Calculated properties

[rev-vdW-DF2] Mg2Pb3S5 (space group #166): volume per atom = 23.8 Å^3/atom
[PBEsol+SOC] Y3PS2 (space group #164): DOS near EF (about ±0.2 eV) = 0.378 states/eV per atom
[mBEEF] NaAgS (space group #129) (remark: doubtful: the cell isn't fully relaxed): reciprocal of the direction-averaged inverse hole effective mass = 0.519 mₑ
[r²SCAN] LaCuO2 (space group P63/mmc), -0.5% biaxial strain in the (0001) plane: a = 3.824 Å, c-axis lattice parameter = 11.35 Å, density ρ = 5.418 g/cm³, mean distance to the closest neighbouring atom = 1.962 Å, shortest O nearest-neighbour distance = 1.804 Å, maximum first-shell bond length around oxygen = 1.804 Å